With r2SCAN+D3(BJ), we obtain for Th2SeS5 (Pm) an atomic volume of 26.3 Å3/atom.

With DFT (PBEsol), we obtain for a neutral fluorine vacancy (V(F)) in carobbiite (KF) (32-site supercell, μ_F at the F-rich limit) an E_f of 6.26 eV.